## MoO2* → MoO* + O* on Mo(321) precovered with 16.2 Si/nm², simulation cell of 1.11 nm² in the surface plane
rev-vdW-DF2 results
remark: this method missed its lab check on clean surfaces' barriers; the barrier may be far too high, as the path may not begin at the reactant's lowest pose; the saddle has no imaginary mode on a rigid slab
reverse barrier referenced to the products adsorbed separately: 1.52 eV
ETS(covered) − ETS(clean), both relative to the gas phase: 2.18 eV

## reaction HCOOH* → HCO* + OH* on Ru(0001) precovered with 1.3 (EtCp) per nm², simulation cell of 1.59 nm² in the surface plane
RPBE//rev-vdW-DF2 results
remark: an adsorbed state may be short-lived
reverse barrier referenced to the products adsorbed separately: 0.64 eV